We ran r2SCAN shifted to the HSE06 gap on Li₃PbMnO₆ [P1, No. 1] and found that its n(589 nm) at 26° from the b axis is 2.14, its refractive index at 22° from [001] at a wavelength of 589 nm is 2.49 and its 589 nm refractive index along an indicatrix axis inclined at 43° to a is 2.63. We ran r2SCAN shifted to the HSE06 gap on Cs2RbCdF5 [Immm] and found that its na(589 nm) is 1.52, its n (E ∥ b, λ = 589 nm) is 1.51 and its RI at 589 nm (along c) is 1.52. When YCrF7 [P21/c] is calculated with r2SCAN+U shifted to the HSE06 gap, the n (E ∥ b, λ = 589 nm) is 1.58, the refractive index at 14° from [001] at a wavelength of 589 nm is 1.62 and the 589 nm refractive index along an indicatrix axis inclined at 41° to a is 1.68. We ran r2SCAN shifted to the HSE06 gap on beta-Ba₃Ge₄ [P4₂/mnm, No. 136] and found that its refractive index perpendicular to the c axis at 589 nm is 3.28 and its RI at 589 nm (along c) is 3.90.